According to RPBE, P diffusion in bulk Ir (remark: the same calculation in r2SCAN missed its lab check) has a migration energy of the P–vacancy pair on Ir sites of 1.40 eV.